At the r2SCAN on an unrelaxed geometry taken from a crystal level, gaseous Ru(C7H9O2)3 (C7H9O2 has SMILES CC(=O)C1=C([O-])CCC1) (from the P21/c structure with 4 formula units per primitive unit cell, hypothetical, modelled on the Al analogue's crystal packing) shows an energy of the S = 3/2 state relative to the S = 1/2 state of 166 kJ/mol.